DFT results

With SevenNet-0+D3(BJ) (machine-learned potential), we obtain for AlF₁₀GaNa₄ (C2/m, No. 12) a cell volume per atom of 12.8 Å³/atom.
With r2SCAN+SOC, we obtain for the (010) facet of B₂LaRu₂ (Fddd, No. 70) (9.1 Å thick film) an average DOS within approximately ±0.2 eV of the Fermi level of 0.563 states/eV per atom.
With PET-OMat-S (machine-learned potential), we obtain for Al₂InP₂Sb (Cm, No. 8) a bulk elastic modulus of 62 GPa.
Calculations on PRuSrZn (P4/nmm, No. 129) with GGA-PBEsol yield a cell volume per atom of 21.4 Å³/atom.
With r²SCAN, we obtain for Rb2O4ICl (C2/m) a cell volume per atom of 21.1 Å³/atom.
Calculations on the (100) facet of Ba₂F₂Fe₂OSe₂ (I4/mmm, No. 139) (6.2 Å thick film) with CHGNet 0.3.0 (machine-learned potential) yield a surface energy per unit area of 0.43 J m⁻².
Calculations on P substituting for Zn in chalcopyrite ZnGeAs2 (I-42d) (1 in 16) with LDA (remark: doubtful: it includes the strain energy of another functional's geometry) yield a ΔE_sub of 2.35 eV.
Calculations on the (001) surface of Zr2InN (Cmcm) (4.6 Å film) with HSEsol yield an average DOS within approximately ±0.2 eV of the Fermi level of 0.356 states/eV per atom.
With GGA-PBEsol, we obtain for iridium incorporated on the tantalum sublattice (site 1 of 2) in LuO₈Ta₂Y (C2, No. 5) (sublattice concentration 1/4) a net magnetic moment of the simulation cell (spin only) of 2 Bohr magnetons and a largest local spin magnetic moment μ_spin of 1.061 Bohr magnetons.
With LDA, we obtain for the (110) facet of Au₅Bi₄Cu (I4, No. 79) (6.1 Å thick film) (remark: doubtful) an average DOS within approximately ±0.2 eV of the Fermi level of 0.380 states/eV per atom.
With optPBE-vdW, we obtain for HfZr2Se2Te4 (Cm) a calculated band-gap energy of 0.00 eV.
With SOGGA, we obtain for scandium incorporated on the tungsten sublattice in CaO₄W (I4₁/a, No. 88) (sublattice concentration 1/8) a net magnetic moment of the simulation cell (spin only) of 3 Bohr magnetons and a largest local spin magnetic moment μ_spin of 0.499 Bohr magnetons.
Calculations on arsenic incorporated on the sulfur sublattice (next to 2 Ag and 2 Pt) in AgPt₂S₄ (P2/m, No. 10) (sublattice concentration 1/16) with HSE yield a calculated widest gap in the density of states around E_F of 0.686 eV, a calculated E_LUMO − E_HOMO of 0.686 eV, a net magnetic moment of the simulation cell (spin only) of 1 Bohr magnetons and a largest local spin magnetic moment μ_spin of 0.365 Bohr magnetons.
With r²SCAN, we obtain for a (101) slab of BrLaO (roughly 14 Å in thickness, outermost La sites occupied by Sb) an ionization potential (IP) of 6.10 eV.
Calculations on neutral interstitial rhodium in Au₂RhY (I4/mmm, No. 139) (supercell size: 36 atoms) with r2SCAN+SOC yield an average DOS within approximately ±0.4 eV of the Fermi level of 0.413 states/eV per atom.
Calculations on the (010) facet of Hf₄TiZr₃ (Pmn2₁, No. 31) (12.6 Å thick film) with GGA-PBEsol (remark: doubtful) yield an average DOS within approximately ±0.2 eV of the Fermi level of 0.968 states/eV per atom.